* unsupported (101) nanosheet comprising 6 cationic layers of t-HfO₂ (P42/nmc), Miller indices refer to a 3.6 × 3.6 × 5.2 Å cell, 1×2 supercell, clean surfaces: r2SCAN+rVV10 (remark: not checked against measurements; it may have no barrier to the lower form; only metastable; the k-mesh can miss a band edge) χ (bulk CBM, two-surface average) 2.41 eV
* a free-standing (110) film of 8 cation layers cut from monoclinic (P21/c) ZrO2, at +1.5% biaxial strain, bare: one-shot HSE06 on r2SCAN+rVV10 orbitals and geometries (remark: not checked against measurements; the k-mesh can miss a band edge) χ (bulk CBM, two-surface average) 1.49 eV
* unsupported 5-cation-layer (111) slab cleaved from ferroelectric o-Hf₀.₅Zr₀.₅O₂ (Pca21), alternating hafnium and zirconium planes, polar direction c, 1 by 2 cell of area 91 Å² in which the positive face gains 3 OH⁻ and the negative face gains 3 H⁺: one-shot HSE06 on r2SCAN+rVV10 orbitals and geometries (remark: not checked against measurements; sensitive to the arrangement of H; the k-mesh can miss a band edge) electron affinity χ of the positively poled surface, referenced to the bulk conduction band minimum 1.57 eV, bulk-based EA of the negatively polarized surface 0.78 eV